Simulation summary

## the reaction HCOOH* → CHOH* + O* on Mo(110) precovered with 5.3 Cl per nm², 1.12 nm² cell
r2SCAN+rVV10//rev-vdW-DF2 results
remark: the same calculation in rev-vdW-DF2 missed its lab check on clean surfaces' barriers; the barrier may be too high, as the path starts above the reactants' lowest state; the layer rearranges into a higher form than its reference, and a lower one may exist; any barrier to entering the layer is left out
transition-state energy referenced to the vapour-phase reactant: -0.82 eV

## bond cleavage in N$_2$H$_4$* yielding NH$_2$NH* and H* on the (0001) facet of Ru after preadsorption of 1.9 C5H4Et per nm², 1.59 nm² surface supercell
RPBE//rev-vdW-DF2 results
remark: any barrier to entering the layer is left out
transition-state energy referenced to the vapour-phase reactant: 1.14 eV

## reaction Al(hfac)(CH3)2* → Al(hfac)(CH3)* + CH3* on Rh(111), hfac: hexafluoroacetylacetonate
optB88-vdW//rev-vdW-DF2 results
remark: the same calculation in rev-vdW-DF2 missed its lab check; the barrier may be far too high, as the path may not begin at the reactant's lowest pose; the path may not begin at the reactant's pose
transition-state energy referenced to the vapour-phase reactant: -2.27 eV